1. Ag8F48LaMn7 in P1: r2SCAN+U (remark: the magnetic order is undecided) highest magnetic moment on any atom 2.47 Bohr magnetons, saturation magnetisation μ_0M_s 0.17 T, magnetic energy difference ΔE = E_other − E_FM (lowest-energy other order) -13 meV per magnetic atom
2. As3Ba4CsLi3 in P-6m2: r2SCAN+rVV10 (remark: the magnetic order is undecided) highest magnetic moment on any atom 0.13 Bohr magnetons, saturation magnetisation μ_0M_s 0.05 T, abs((N_↑ − N_↓)/(N_↑ + N_↓)) at E_F 35 %
3. Mo3O36RuSc17 in P1: r²SCAN highest magnetic moment on any atom 2.24 Bohr magnetons, saturation magnetisation μ_0M_s 0.09 T
4. CsFe2Sc4Te2 in P4/mmm: r²SCAN (remark: the magnetic order is undecided) highest magnetic moment on any atom 2.28 Bohr magnetons, saturation magnetisation μ_0M_s 0.05 T, abs((N_↑ − N_↓)/(N_↑ + N_↓)) at E_F 9 %, magnetic energy difference ΔE = E_other − E_FM (lowest-energy other order) 0.0 meV per magnetic atom